Simulation summary

F⁻-induced Si–Si bond scission in the silicon model cluster SiF3–SiH2SiH3 in water (1 M etchant, 3 more waters treated explicitly, associative channel, distinct from the lowest-lying path found) was studied in LC-ωPBE-D3(BJ)/SMD//B3LYP-D4 (remark: this method missed its lab check; rough, as a constrained structure stands in for a saddle), where its ΔG‡(25 °C, largest rise from reactants or any earlier minimum) equals 91.7 kJ mol⁻¹.
Within ωB97M-V/SMD//B3LYP-D4, HF2⁻ attack on Zn(OH)(H2O)2–OIn(OH)2(H2O) with Zn–O bond rupture in water (molecular model of indium, gallium, zinc or tin oxides such as IGZO or ITO) (3 added explicit waters, c(etchant) = 1 mol/L, via initial addition of the new group to the metal) (remark: this method missed its lab check; the metal has fewer neighbors than in many solids, so may react far more easily than its film; the metal may hold too few waters; ωB97M-V's barriers on metals are below measured ones; forms with a further bridge, which can be much lower, were left out) is found to have a Gibbs free energy barrier at 25 °C (largest rise from the reactants or any preceding minimum, including off-path minima) of 30.3 kJ mol⁻¹ and a log10 of the Eyring rate constant per bond (s⁻¹) at 25 °C and 1 M etchant of 7.5.
the aqueous cleavage of the Si-Si bond of SiF3-SiH2SiH3 (a cluster model of silicon) by HF (3 further explicit waters, etchant at 1 mol/L, associative path) was studied in DLPNO-CCSD(T)/CBS//B3LYP-D4 plus ωB97M-V/SMD solvation (remark: this method missed its lab check; B3LYP-D4 and ωB97M-V disagree, so the saddle may be misplaced), where its ΔG‡(25 °C, largest rise from reactants or any earlier minimum) equals 99.1 kJ mol⁻¹ and its log10 of the Eyring rate constant per bond (s⁻¹) at 25 °C and 1 M etchant equals -4.6.
the oxidation of the Si–H bond in SiH2(OH)-H by H2O2 in aqueous solution (3 additional explicit water molecules, 1 M etchant, stepwise oxidation) was studied in LC-ωPBE-D3(BJ)/SMD//B3LYP-D4 (remark: this method missed its lab check), where its ΔG‡(25 °C, largest rise from reactants or any earlier minimum) equals 127.3 kJ mol⁻¹ and its log10 of the Eyring rate constant per bond (s⁻¹) at 25 °C and 1 M etchant equals -9.5.
Within r2SCAN-D4/SMD//B3LYP-D4, the SiH2(OH)-SiH3 + ClO⁻ reaction in water (Si–Si bond oxidation, silicon cluster model) (+3 explicit H2O, 1 M etchant, 1-step oxidation) (remark: this method missed its lab check; only the oxidant's O transfer was searched, and its Cl transfer may be much faster) is found to have a ΔG‡(25 °C, largest rise from reactants or any earlier minimum) of 34.0 kJ mol⁻¹ and a log10 of the Eyring rate constant per bond (s⁻¹) at 25 °C and 1 M etchant of 6.8.
the aqueous cleavage of the Si-O bond of SiF3-OSi(OSiH3)3 (a cluster model of SiO2) by water (helped by H3PO4) (3 further explicit waters, etchant at 1 mol/L, associative path) was studied in ωB97M-V/SMD//B3LYP-D4 (remark: this method missed its lab check), where its ΔG‡(25 °C, largest rise from reactants or any earlier minimum) equals 31.2 kJ mol⁻¹, its log10 of the Eyring rate constant per bond (s⁻¹) at 25 °C and 1 M etchant equals 7.3 and its decimal logarithm of the second-order Eyring rate coefficient per bond in dm³ mol⁻¹ s⁻¹ at 25 °C and infinite dilution equals 7.3.
Within ωB97M-V/C-PCM//B3LYP-D4, the aqueous cleavage of the W-O bond of WO2(OH)-OWO2OH (a cluster model of WO3) by acid hydrolysis with H3O⁺ (3 further explicit waters, etchant at 1 mol/L, hydrolysis) (remark: this method missed its lab check; the metal has fewer neighbors than in many solids, so may react far more easily than its film; the metal may hold too few waters; ωB97M-V's barriers on metals are below measured ones; forms with a further bridge, which can be much lower, were left out) is found to have a ΔG‡(25 °C, largest rise from reactants or any earlier minimum) of 60.2 kJ mol⁻¹ and a log10 of the Eyring rate constant per bond (s⁻¹) at 25 °C and 1 M etchant of 2.2.
the aqueous cleavage of the Si-Si bond of SiH(NH2)2-SiH3 (a cluster model of silicon-rich nitride) by water (associative pathway in pure water, 3 extra explicit H2O) was studied in PBE0-D3(BJ)/SMD//B3LYP-D4 (remark: this method missed its lab check), where its ΔG‡(25 °C, largest rise from reactants or any earlier minimum) equals 65.1 kJ mol⁻¹ and its common logarithm of the transition-state theory (TST) rate per bond per second in pure water at 25 °C equals 1.4.